DFT results

Formula & Case & Theory & Remark & Result \\
\hline
SiCl2I* ⟶ SiCl2* + I* dissociation on the mixed Ru/Si-terminated (110) facet of RuSi (CsCl type) & - & r2SCAN+rVV10//rev-vdW-DF2 & not checked against measurements & reaction energy at infinite separation of the adsorbed species -0.15 eV \\
polar orthorhombic (Pca21) ZrO2 with In on 12.5% of the cation sites and compensating vacancies on 3.12% of the O sites & stress-free, one quasi-random Zr28In4O62 cell, single domain, axis 1 the long one and 3 along the polarization as counted from fluorite & LDA & not checked against measurements & elastic constant C44 73 GPa; elastic constant C55 65 GPa; elastic constant C66 102 GPa \\
amorphous TiO2 surface bearing 4.1 OH groups per nm² & reaction O-H* + Ru(EtCp)2 → O-Ru(EtCp)* + EtCpH (Ru(EtCp)2 = bis(ethylcyclopentadienyl)ruthenium), surface cell area 1.46 nm² & HSE06-D3(BJ)//r2SCAN+rVV10 & r2SCAN+rVV10 missed its lab check on barriers; one patch of a glass that a learned potential made & barrier height measured from the adsorbed state 1.82 eV; saddle-point energy relative to the isolated reactants 0.34 eV \\
amorphous Si3N4 with 4.3 NH2 and 4.3 NH per nm² & reaction N-H* + MoO2Cl2 → N-MoO2Cl* + HCl at a full inhibitor layer of CF3C2H4SH (bound by CF3C2H4SH + NH2* → C3H4SF3* + NH3; 3.4 per nm²), 1.16 nm² cell, gas at 10 Pa & transition-state theory on ωB97M-V//r2SCAN+rVV10 & not checked against measurements; an unconfirmed saddle; its edge-sharing tetrahedra may be unusually reactive; one patch of a glass that a learned potential made; the slab has a lower form; with estimated vibrations & log10 of the surface reaction rate constant relative to the adsorbed state, k in s⁻¹, T = 400 °C 0.8 \\
Cl at the Σ5 (210)[001] symmetric tilt grain boundary in bcc Mo & substituting for Mo, 1.13 solute atoms per nm² & PBEsol + Landauer transport & the same calculation in r2SCAN missed its lab check on pure metals' clean boundaries; may not be converged & change in specific resistance relative to the clean grain boundary -0.047 fΩ m²; ASR (area-specific resistance) 0.861 fΩ m²; average electron reflection coefficient 51.9 %; Landauer conductance per unit area 0.6026 ×10¹⁵ S/m² \\
reaction SiH2I2* → SiHI2* + H* on Si-terminated ZrSi2(021) (axes c < a < b) & - & rev-vdW-DF2 & not checked against measurements & reaction energy at infinite separation of the adsorbed species -1.25 eV \\
reaction Rh(cod)(Cp)* → Rh(cod)* + (Cp)* on Rh(111) precovered with 10.2 H per nm² & 1.57 nm² cell, cod: 1,5-cyclooctadiene & rev-vdW-DF2 & this method missed its lab check on clean surfaces' barriers; any barrier to entering the layer is left out; the saddle is mainly another motion than the bond's breaking & transition-state energy relative to the gas-phase reactant -0.62 eV \\
(benzene)(1,3-cyclohexadiene)ruthenium adsorbed on Si(100)-(2×1), with one OH and one H on each dimer, and every OH on the same side of the row & molecular adsorbate, areal density 0.85 nm⁻² & r2SCAN+rVV10 & - & sum of the net atomic Bader charges over the adsorbate 0.06 e; vacuum level shift upon adsorption -0.62 eV \\